Calculated properties

We ran transition-state theory on rev-vdW-DF2//r2SCAN+rVV10 on the reaction O-H* + Ru(tmm)(CO)3 → O-Ru(CO)3(tmm·H)* (Ru(tmm)(CO)3 = tricarbonyl(trimethylenemethane)ruthenium) at a full inhibitor layer of methanesulfonic acid (bound by MeSO3H + OH* → CH3SO3* + H2O; 0.7 per nm²) on methylated a-SiO2 (SiOCH model) with 2.8 Si-CH3 and 1.4 OH per nm² (surface cell area 1.45 nm², p = 10 Pa) (remark: not checked against measurements; one patch of a glass that a learned potential made; the slab may have a lower form; with estimated vibrations) and found that its log10 of the rate constant from the adsorbed state in s⁻¹ at 250 °C is -10.0.